Within r2SCAN, Pt3 Sb2(110) surface (No. 72) (t_film = 22.3 Å) is found to have a density of states within about 0.2 eV of the Fermi level of 0.331 states/eV per atom.
polonium (No. 221) was studied in r2SCAN+D3(BJ), where its density of states within about 0.2 eV of the Fermi level equals 0.557 states/eV per atom and its mean Fermi velocity equals 16.96 10⁵ m/s.
Cu4 Mg5 Pd1(110) surface (No. 123) (t_film = 6.6 Å) was studied in PBEsol, where its density of states within about 0.2 eV of the Fermi level equals 0.392 states/eV per atom.
Au1 Ba1 Si1 Zn2(100) surface (No. 107) (t_film = 6.6 Å) was studied in PBEsol, where its density of states within about 0.2 eV of the Fermi level equals 0.533 states/eV per atom.
La4AsTe3 (R-3m) was studied in HSE06, where its density of states within about 0.2 eV of the Fermi level equals 0.417 states/eV per atom.
Within PBEsol, the (100) surface of Pd2Al (Pnma) (5.4 Å film) is found to have a density of states within about 0.2 eV of the Fermi level of 0.495 states/eV per atom.
Within HSE06, a thin (110)-oriented layer of N1 Zr4 (~11 Å thick, outermost Zr replaced by Sn) is found to have a density of states within about 0.2 eV of the Fermi level of 0.268 states/eV per atom.
Within LDA, a (100) film of Sc5HfN4 (about 13 Å thick (on the ordered crystal's own axes), with In for the outermost Sc) is found to have a density of states within about 0.2 eV of the Fermi level of 0.312 states/eV per atom.
Within HSEsol, Hf1 Mo1 Zr1(100) surface (No. 107) (t_film = 6.7 Å) is found to have a density of states within about 0.2 eV of the Fermi level of 0.928 states/eV per atom.
Within LDA, the (100) surface of Zr2TiRuN4 (P21/m) (10.2 Å film) is found to have a density of states within about 0.2 eV of the Fermi level of 0.331 states/eV per atom.
Within PBEsol, the (110) surface of Hf5TaFe4 (P4/mmm) (4.4 Å film) is found to have a density of states within about 0.2 eV of the Fermi level of 1.258 states/eV per atom.
Within LDA (VWN), Au1 Ca1 Ga1 (No. 12) is found to have a density of states within about 0.2 eV of the Fermi level of 0.498 states/eV per atom.